compound, space group, case, functional, remark, result
c-In₂O₃, -, "Si_{In}-Hᵢ complex, charge +2, on the In site with 6 O at 2.13 to 2.23 Å, atom: Si with 4 O at 1.67 to 1.69 Å, part of the defect", PBEsol ΔSCF on r2SCAN geometries, such values missed their lab check; the frozen core may make Si's shifts 10 to 20% too large, Si 2p core-level binding energy shift relative to substitutional Si on the In site in charge state +1 -0.13 eV
Cu, Fm-3m, "compressive loading in the [111] direction, uniaxial stress state", r2SCAN, -, separation r(Cu–Cu) of the neighboring atoms pulled apart most under compression to 10% strain 2.632 Å; separation r(Cu–Cu) of the neighboring atoms pulled apart most under compression to 12% strain 2.666 Å
R-type MoS₂ homobilayer with AbA BcB stacking, -, "under +1% biaxial strain, stacking listed bottom to top, anions in uppercase", rev-vdW-DF2, not checked against measurements, potential step ΔV (upper minus lower vacuum) -66.8 mV; interlayer shear mode frequency in the rigid-layer approximation 23.0 1/cm; rigid-layer breathing mode frequency 37.5 1/cm; splitting between the two highest valence bands at K 72 meV; average electrostatic potential at the top-layer atoms relative to the bottom-layer atoms -64.9 mV
non-crystalline Al₂O₃ layer over a non-crystalline InGaZnO₄ underlayer, -, "O atom (bonded to 1 Ga at 1.83 Å, 1 Zn at 2.04 Å and 1 In at 2.09 Å; 4.9 Å into the amorphous InGaZnO4 from the interface) in a stack", r2SCAN ΔSCF on HSE06 geometries, atoms' shifts narrowly missed their lab check; one small model of the interface, O 1s BE shift (reference: mean peak position inside the amorphous InGaZnO₄ film) -0.44 eV
an isolated pair of neutral C and Bi atoms, -, "lowest electronic state found, relative to the separate atoms", scalar-relativistic r2SCAN, not checked against measurements, energy relative to the separated atoms at R = 0.2 Å 7900.5 eV; energy relative to the separated atoms at R = 0.25 Å 4934.9 eV; energy relative to the separated atoms at R = 0.3 Å 3236.9 eV; energy relative to the separated atoms at R = 0.35 Å 2196.5 eV; energy relative to the separated atoms at R = 0.4 Å 1546.2 eV; energy relative to the separated atoms at R = 0.45 Å 1121.8 eV
cleavage of the Si–O bond by aqueous OH⁻ in the Si(OSiH₃)₂(OH)-OSiH₃ cluster model of SiO₂, -, "associative pathway, 3 additional explicit waters, etchant concentration 1 mol/L", PBE0-D3(BJ)/SMD//B3LYP-D4, this method missed its lab check; the change with temperature is unreliable, "log₁₀(k_TST/s⁻¹) per bond (80 °C, [etchant] = 1 M) 1.3"
substitutional Al at the Ni site of the Σ5 (210)[001] symmetric tilt grain boundary in CsCl-type NiAl, -, 1 antisite/0.73 nm², PBEsol, not checked against measurements, impurity segregation energy at the most favourable site with respect to a substitutional lattice site in bulk NiAl (negative = exothermic) -1.07 eV
rutile GeO2, P42/mnm, "In on Ge's site, charge -1, no free-carrier scattering, 1e20 defects/cm³", r2SCAN + T-matrix and Boltzmann transport, this method missed its lab check on dopants that give free carriers; the defect's scattering is probably a little low, 300 K lattice thermal conductivity k_⊥c 34.8 W m-1 K-1; phonon thermal conductivity parallel to the c-axis at T = 300 K 55.9 W m-1 K-1
"dehydrated amorphous SiO₂ with strained, exposed Si sites and 1.4 free OH/nm²", -, "C atom (bonded to 3 H and C; 1.8 Å below the adsorbate-free surface's top heavy atom) of intact adsorbed Hf(MeCp)2Me(OMe), coverage 0.69 × 10¹⁴ cm⁻²", r2SCAN ΔSCF on r2SCAN+rVV10 geometries, "not checked against measurements; one small patch, and a learned potential made the glass; the surface is metastable, as it has a lower form", core-level C 1s binding-energy shift (relative to C bonded to 3 H and C in gaseous Hf(MeCp)2Me(OMe)) -0.63 eV; initial-state part of the C 1s shift (relative to C bonded to 3 H and C in gaseous Hf(MeCp)2Me(OMe)) 0.30 eV; final-state (screening) part of the C 1s shift (relative to C bonded to 3 H and C in gaseous Hf(MeCp)2Me(OMe)) -0.93 eV
loss of Cl⁻ from Ga(GeH₃)Cl₂ on gas-phase electron attachment to leave neutral Ga(GeH₃)Cl, -, -, CCSD(T)//ωB97X-D3(BJ), not checked against measurements, minimum energy thermochemically required for the reaction at 0 K 0.75 eV
La-substituted wurtzite Al₀.₇₅Sc₀.₂₅N (16.7% cation-site substitution), -, "(0001) film, -2% biaxial strain, one Al₂₈Sc₁₂La₈N₄₈ SQS, lowest-barrier unconstrained switching path found, 48 f.u.", HSE06 on r2SCAN+rVV10 geometries, -, calculated energy gap (at the transition state) 3.4 eV
dissociative ionization of gaseous RuCl(CO)₄ by electron impact to give RuCl(CO)₃ + CO⁺ + 2 e⁻, -, -, r2SCAN-D4//ωB97X-D3(BJ), not checked against measurements, minimum energy thermochemically required for the reaction at 0 K 15.12 eV